Computed values

Task: estimate the r2SCAN+rVV10 result for S substituting for Cu at the coincidence interface of Al-terminated θ-CuAl2(001) with two sheets of graphene (most stable site, one solute atom per 1.08 nm², matched at 3:20 surface cells, rotated by 15°, graphene strained by 3.5% and -0.4%) (remark: an idealized interface, with no sites tried inside the graphene).
Answer: r_min(S–Al) measured from the solute 2.43 angstrom, r_min(S–C) measured from the solute 3.12 angstrom and Voronoi volume of the S solute 18.5 Å3

Task: estimate the r2SCAN+rVV10 result for S substituting for Sc at the coincidence interface of Al3Sc(111) with two sheets of graphene (most stable site, one solute atom per 0.87 nm², matched at 3:16 surface cells, rotated by 30°, graphene strained by 1.8% and 1.8%) (remark: an idealized interface, with no sites tried inside the graphene).
Answer: r_min(S–Al) measured from the solute 2.33 angstrom, r_min(S–Sc) measured from the solute 2.95 angstrom, r_min(S–C) measured from the solute 3.18 angstrom, Bader charge of solute S -1.74 e and Voronoi volume of the S solute 19.4 Å3